We ran r2SCAN+rVV10 on BaCaBi2 [P21/m] and found that its theoretical density is 6.39 g/cc, its decomposition energy ΔE_d (compound minus competing phases) is 123 meV per atom, its E_coh per atom is 3.31 eV atom⁻¹ and its density of states at the Fermi energy is 0.14 per eV per atom.
When Co2 Li1 Nb1 [Fm-3m] (without spin polarization) is calculated with r2SCAN, the cell volume per atom is 12.2 Å^3/atom.
When L12 PdCu3 [Pm-3m] is calculated with r2SCAN, the net magnetic moment μ is 0.00 μB per atom.
We ran r2SCAN on HfS2 [R-3m] (temperature: 600, doping: 21) and found that its electron conductivity effective mass at n = 10²¹ cm⁻³ and 600 K is 0.59 m_0, its Fermi surface complexity factor at an electron concentration of 10²¹ cm⁻³ and 600 K is 4.6, its maximum n-type power factor along the best axis at 600 K (τ = 10 fs) is 54.6 μW/(cm K²), its hole conductivity effective mass at p = 10²¹ cm⁻³ and 600 K is 0.96 m_0, its Fermi surface complexity factor at a hole concentration of 10²¹ cm⁻³ and 600 K is 2.9 and its peak thermoelectric power factor (PF) for holes along the most favourable axis at 600 K with a constant relaxation time of 10 fs is 44.0 μW/(cm K²).
When cubic ZrO2 [Fm-3m] is calculated with r2SCAN+rVV10, the enthalpy of formation is -3.76 eV atom⁻¹. In experiments on ZrO2 (phase not stated), the formation enthalpy is -1080 kJ/mol (298 K).
We ran r2SCAN on TlNbO3 [Pm-3m] and found that its electron effective mass is 0.48 m_0.
We ran optB86b-vdW on Li2H [P-3m1] and found that its net magnetic moment μ is 0.00 μB per atom.
When LaLuO3 [R3c] (temperature: 300) is calculated with Boltzmann equation in PET-OMat, on a structure that the potential relaxed and DFT didn't, the average phonon thermal conductivity at 300 K from Boltzmann transport with an ML potential is 5.90 W m-1 K-1, the highest principal lattice thermal conductivity at 300 K from the Peierls–Boltzmann equation with a machine-learned force field is 6.19 W m-1 K-1, the min. principal κ_L (300 K, BTE, MLIP) is 5.33 W m-1 K-1, the ratio of κ_L along the most conductive direction to that along the least conductive at 300 K (Boltzmann transport, ML interatomic potential) is 1.16, the MLIP-BTE average κ_lat at 300 K with no isotope scattering is 5.91 W m-1 K-1 and the mean relative phonon linewidth at 300 K (BTE, machine-learning potential) is 3.1 %.
When Ag2 Br4 I3 [R-3m] (wavelength: 288, thickness: 10) is calculated with r2SCAN, for the best-conducting or the mean polarisation, the ħω_p of the lowest plasmon (most conductive polarisation or polarisation average) is 1.14 eV.
When Hg2 O12 S3 Zn2 [C2/c] is calculated with r2SCAN+rVV10, the theoretical density is 5.46 g/cc, the decomposition energy ΔE_d (compound minus competing phases) is 33 meV per atom and the E_coh per atom is 3.93 eV atom⁻¹.
When Al1 Ca2 Na5 O16 P4 [Cc] is calculated with r2SCAN, the net magnetic moment μ is 0.00 μB per atom.
When alpha-praseodymium metaborate (temperature: 300) is calculated with Boltzmann equation in r2SCAN, the directionally averaged lattice thermal conductivity κ_L at 300 K from the r2SCAN phonon BTE is 5.74 W m-1 K-1, the lattice thermal conductivity along the least conductive direction at 300 K (r2SCAN) is 3.35 W m-1 K-1, the κ_L,max/κ_L,min (r2SCAN, 300 K) is 3.0, the mean fractional phonon linewidth ⟨Γ/ω⟩ at T = 300 K from r²SCAN is 1.6 % and the coherence fraction κ_C/(κ_P + κ_C) at 300 K from r2SCAN BTE calculations is 7 %.